{"compound": "V2MoS4Se2", "space_group": "P-6m2, #187", "method": "PBEsol+SOC", "magnetic moment per atom [μ_B/atom]": 0.2}
{"compound": "TiRuO4", "space_group": "C2/m, #12", "method": "vdW-DF2", "magnetic moment per atom [μ_B/atom]": 0.3}
{"compound": "CoGaGe", "space_group": "P4/nmm, #129", "system": "-1.2% (001) biaxial strain", "method": "DFT-PBEsol", "magnetic moment per atom [μ_B/atom]": 0.1}
{"compound": "Mn4Pd8MgInBi2", "space_group": "C2/m", "method": "HISS", "magnetic moment per atom [μ_B/atom]": 1.2}
{"compound": "FeRhPd", "space_group": "P4/nmm, #129", "method": "PBEsol+SOC", "magnetic moment per atom [μ_B/atom]": 1.0}
{"compound": "MnAs2O6", "space_group": "P-31m, #162", "system": "spin spiral, turn angle 120°", "method": "DFT-HSE06", "magnetic moment per atom [μ_B/atom]": 0.0}
{"compound": "MnCuCo4Sn2", "space_group": "P4/mmm, #123", "system": "+1.5% (001) biaxial strain", "method": "DFT-PBEsol", "magnetic moment per atom [μ_B/atom]": 0.7}
{"compound": "GdTe2", "space_group": "P4/nmm, #129", "method": "DFT-PBEsol", "magnetic moment per atom [μ_B/atom]": 2.3}
{"compound": "MnCN2", "space_group": "P-6m2", "system": "on the lattice of FeCN2", "method": "OFR2", "magnetic moment per atom [μ_B/atom]": 0.0}
{"compound": "Y2Co5P2", "space_group": "P4/mmm, #123", "method": "DFT (LDA)", "magnetic moment per atom [μ_B/atom]": 0.1}
{"compound": "D023 MnPd3", "space_group": "I4/mmm, #139", "system": "+1% (100) biaxial strain", "method": "DFT-r2SCAN", "magnetic moment per atom [μ_B/atom]": 1.3}
{"compound": "U2BiN2", "space_group": "I4/mmm, #139", "system": "+2.4% (001) biaxial strain, out-of-plane dimension fixed", "method": "DFT (LDA)", "magnetic moment per atom [μ_B/atom]": 0.6}
{"compound": "Pt4CoAl5", "space_group": "P4/mmm, #123", "system": "+3% [001]/[100] shear strain", "method": "DFT-HSE06", "magnetic moment per atom [μ_B/atom]": 0.1}
{"compound": "Mn3P4", "space_group": "Immm, #71", "method": "DFT-PBEsol", "magnetic moment per atom [μ_B/atom]": 0.6}
{"compound": "Ir4Mn", "space_group": "C2/m, #12", "system": "pressure: 8 GPa", "method": "vdW-DF-C09", "magnetic moment per atom [μ_B/atom]": 0.0}
{"compound": "MnI3", "space_group": "P6_3/mcm, #193", "system": "moments aligned ↑↑↓↓", "method": "DFT (LDA)", "magnetic moment per atom [μ_B/atom]": 0.0}